Calculated properties

Compound, Space group, Case, Method, Remark, Result, lab value
HgAl3, P-6m2, -, WC, doubtful, Fermi velocity averaged over the Fermi surface 10.65 10⁵ m/s, -
delta-molybdenum mononitride, P63mc, (0001)-plane biaxial strain: -1.5%, DFT (PBE), -, strain along the (0001) plane normal 0.898 %, -
CaMg2Sb2, P-3m1, uniaxial strain ε = +0.5% along [11-20], DFT (PBE), without LO-TO splitting, top zone-centre optical mode 240 1/cm, -
GaAlNAs, R3m, uniaxial strain ε = +0.5% along [0001], PBE+D3(BJ), -, density of states N(E) averaged over approximately EF ± 0.2 eV 0.158 states/eV per atom; Fermi velocity averaged over the Fermi surface 4.906 10⁵ m/s, -
indium(III) bromide, -, 2D sheet, r2SCAN meta-GGA, -, theoretical minimum vertical band gap 3.598 eV, -
Ge5C3, P3m1, -, GFN1-xTB (tight binding), doubtful: this method may have relaxed the cell to another structure than the given one; without LO-TO splitting, top zone-centre optical mode 922 1/cm, -
10H-zinc sulphide, -, uniaxial strain ε = -1.5% along [11-20], PBE0@PBE, -, theoretical E_gap 4.05 eV, "unstrained ZnS (zinc blende, F-43m): band gap = 3.7 eV"
rock-salt scandium mononitride, -, uniaxial strain ε = -1.2% along [110], DFT (PBE), -, density of states N(E) averaged over approximately EF ± 0.2 eV 0.025 states/eV per atom, -